compound	symmetry	system	theory	remark	result	lab value
Zn3SeTe2	Imm2	-	DFT-PBEsol	doubtful	mean high-frequency relative permittivity 8.688; long-wavelength refractive index n∞ averaged over polarisation directions 2.948	-
cubic SnZnAc2	Fm-3m	-	MACE-MPA-0 (machine-learned potential)	-	K0 37 GPa	-
monoclinic IrCo3SiGe	Pm	-	DFT-PBE	-	density of states within about 0.4 eV of the Fermi energy 0.897 states/eV per atom; degree of spin polarisation around EF -18.87 %; maximum spin magnetic moment on a single atom 0.945 μB	-
orthorhombic vanadium(III) oxychloride	Pmmn	(001) biaxial strain, ε∥ = +2.25%, ε⊥ = 0	r2SCAN+D3(BJ)	-	maximum spin magnetic moment on a single atom 1.545 μB; strain energy Es 10.77 meV/atom; mean in-plane normal stress in the tension-positive convention 4.515 GPa	unstrained VOCl (orthorhombic, Pmmn): ordered moment = 1.48 μB (for V, 4 K)
SnGeO4	Cmmm	-0.5% biaxial strain in the (001) plane	PET-MAD-S 1.6 (machine-learned potential)	without LO-TO splitting	highest phonon wavenumber at q = 0 (without LO–TO splitting) 812 1/cm	-
trigonal ZrVCN	P3m1	-	DFT-PBEsol	-	density of states within about 0.2 eV of the Fermi energy 0.766 states/eV per atom; mean magnitude of the group velocity on the Fermi surface 2.433 10⁵ m/s; degree of spin polarisation around EF -8.49 %; maximum spin magnetic moment on a single atom 0.271 μB	-
monoclinic sodium carbonate	-	+3.6% (100) biaxial strain	DFT-PBE	-	maximum distance from Na to its first-shell neighbors 2.824 Å; perpendicular strain ε⊥ along the (100) normal -2.046 %	-
Li2CoGeO4	P2/m	-	rigid-ion Morse (force field)	-	K0 134 GPa	-